Calculated properties

Formula  Space group  Case  Functional  Remark  Result
In2SnTe2S3  P1  -  GGA-PBEsol  doubtful  static k value 13
InGa$_2$Sn  P4/mmm  -  r²SCAN  -  average volume per atom 23 Å³ per atom
GeSi$_2$  Imma  4 GPa  GFN1-xTB (tight binding)  -  average volume per atom 22 Å³ per atom
KNaCa$_2$F$_2$Br$_4$  Amm2  -  r²SCAN  -  mass density 3.034 g/cm³; mean distance to the closest neighbouring atom 2.561 Å; a-axis lattice constant 8.547 Å; unit-cell edge length b 4.240 Å; lattice constant c 15.10 Å; average distance from the F site to its first coordination shell 2.413 Å
BiSbOS2  P4/nmm  -  rMS-RPBEl  doubtful: it includes the strain energy of another functional's geometry  formation enthalpy -0.5 eV/atom
Ti$_3$Mo$_2$Ni  P4/mmm  -  GGA-PBEsol  -  softest optical mode frequency at q = 0 (negative if unstable) 78.71 1/cm; phonon-limited basal-plane resistivity at 300 K 25.35 μΩ cm; 300 K lattice-scattering resistivity along c 44.54 μΩ cm; electron-phonon coupling parameter 0.729; electron mean free path at 300 K 2.861 nm
CsNaHgS$_2$  I$\bar{4}$m2  -  WC  -  softest optical mode frequency at q = 0 (negative if unstable) 40.31 1/cm
HfAg$_5$  P4/mmm  -  optB88-vdW  -  D(E) averaged from about 0.2 eV below to about 0.2 eV above E$_F$ 0.547 states/eV per atom; Hill-averaged shear modulus G$_H$ 24.70 GPa; modulus of elasticity (Hill average) 68.08 GPa; elastic modulus C$_{11}$ 121.6 GPa; elastic modulus C$_{12}$ 75.35 GPa; elastic modulus C$_{13}$ 81.54 GPa
HgZn$_3$Se$_2$Te$_2$  R3m  uniaxially strained by +1% along [1$\bar{1}$00]  MACE-MPA-0 (machine-learned potential)  -  softest optical mode frequency at q = 0 (negative if unstable) 25.08 1/cm
cubic perovskite BaNbO$_3$  -  10 GPa  WC  -  theoretical bandgap energy 0.0 eV
V2Fe  Fmmm  -  LDA  -  D(E) averaged from about 0.2 eV below to about 0.2 eV above E$_F$ 1.014 states/eV per atom; average band velocity magnitude at E$_F$ 3.480 10⁵ m/s; spin polarisation near the Fermi level 26.85 %; max. atomic spin moment m$_s$ 1.285 μB
KMnTe$_2$  I$\bar{4}$m2  -  r²SCAN  doubtful: it relaxed to a cell whose proportions differ from the given one's by over 8%  average volume per atom 34 Å³ per atom